Calculated properties

| Compound | Space group | System | Method | Remark | Result |
|---|---|---|---|---|---|
| LiLa4NiO8(010) surface | Cmmm, no. 65 | outermost layer 2 O, subsurface 2 La | r2SCAN+U | - | γ_surf 1.1 J m-2 |
| Y3ONS2 | C2/m, no. 12 | point defect C_O, in the growth that favours it most | r2SCAN with HSE06 band edges | further charges may be stable | formation energy E_f of the defect with charge +4 for a Fermi level at the top of the valence band -3.81 eV; formation energy E_f of the defect with charge +3 for a Fermi level at the top of the valence band -2.68 eV; formation energy E_f of the defect with charge +1 for a Fermi level at the top of the valence band 1.75 eV; formation energy E_f of the defect with charge 0 for a Fermi level at the top of the valence band 3.50 eV; formation energy E_f of the defect with charge -1 for a Fermi level at the top of the valence band 5.36 eV; formation energy E_f of the defect with charge -2 for a Fermi level at the top of the valence band 8.00 eV |
| ordered Mg0.25Zn0.75(10-11) surface | R-3m, no. 166 | outermost layer Zn, subsurface 2 Zn, Zn and 2 Zn and, on the other side, outermost layer Mg, subsurface Zn | r²SCAN | - | mean E_surf 0.92 J m-2; mean surface stress (fxx + fyy)/2 (tension positive) 1.9 N/m |
| 15R-SiC | R3m, no. 160 | point defect Ni_Si, site 3a at 0 0 0 | HSE | - | charge-state transition level (+/0) referenced to the VBM 0.42 eV; charge-state transition level (+/0) under the CBM 2.43 eV; charge-state transition level (0/-) referenced to the VBM 0.96 eV; charge-state transition level (0/-) under the CBM 1.89 eV; charge-state transition level (-/2-) referenced to the VBM 2.36 eV; charge-state transition level (-/2-) under the CBM 0.50 eV |
| Sm2Ti2O5S2 | I4/mmm, no. 139 | point defect V_S, in the growth that favours it most | r2SCAN with HSE06 band edges | further charges may be stable | ΔHf (EF = E_VBM + Eg/2) -0.14 eV |
| V0.067Be0.933Te | F-43m, no. 216 | random-alloy phase | r²SCAN | - | alloy formation energy relative to the end members 21.2 meV/atom; alloy interaction parameter 0.682 eV per shared site; net spin magnetization 0.10 μ_B/atom; D_calc 4.99 g/cm3; excess volume over the linear Vegard interpolation between end members 0.4 % |
| NiFeO(PO4) | Pnma, no. 62 | (001) slab, outermost layer 2 O, subsurface Fe, from the bulk band edges | HSE | - | EA 4.2 eV |
| C8H10BaN2O7(11-1) surface | C2/c, no. 15 | outermost layer H2O (out of CH4O2N), subsurface CH, C (out of CO), O (out of CO), H, BaCO, CH2ON (out of CH4O2N) and CON | r2SCAN+rVV10 | - | occupied surface-state energy referenced to the valence band top 0.50 eV; mean of the two principal surface stresses (tension positive) 0.3 N/m |
| antiperovskite Ba3SnO | - | dilute solid solution of lanthanum | r2SCAN+rVV10 | it replaces Ba; with a chemical potential of -0.97 eV for the replaced atom | solution energy relative to the elemental solute -0.91 eV |
| CrB-type MnB | - | - | r²SCAN | - | local magnetic moment on Mn 2.16 Bohr magnetons; local magnetic moment on B -0.11 Bohr magnetons |
| V4Co5Sb5(110) surface | I-4, no. 82 | outermost layer Sb, subsurface Co | r²SCAN | - | work function 4.5 eV |
| Al2HfO5 | Cmcm, no. 63 | point defect V_O, site 8f at 0 0.31 0.56, in the growth that favours it most | r2SCAN with HSE06 band edges | further charges may be stable | ΔHf (EF = E_VBM + Eg/2) -1.59 eV |